{"compound": "antiperovskite Co3CuN", "method": "DFT (PBEsol)", "elastic constant C44 [GPa]": 81.25, "max. atomic spin moment m_s [μ_B]": 1.245, "Poisson's ratio from the Hill-averaged bulk and shear moduli": 0.303, "polycrystalline P-wave velocity [km/s]": 6.648, "transverse acoustic velocity v_T in polycrystalline form [km/s]": 3.534, "Θ_D (elastic) [K]": 546.4}
{"compound": "Sr2CuIrIn4", "space_group": "No. 38", "method": "HSEsol", "mean density of states in a window of roughly ±0.2 eV centred on E_F [states/eV per atom]": 0.390}
{"compound": "Ti2SiGe3", "space_group": "P3m1", "method": "optPBE-vdW", "volume [Å³ per atom]": 24}
{"compound": "Zr6PtSi2", "space_group": "No. 189", "method": "PET-MAD-S 1.6 (machine-learned potential)", "elastic constant C44 [GPa]": 66.18, "Poisson's ratio from the Hill-averaged bulk and shear moduli": 0.317, "polycrystalline P-wave velocity [km/s]": 4.925, "transverse acoustic velocity v_T in polycrystalline form [km/s]": 2.548, "Θ_D (elastic) [K]": 311.9}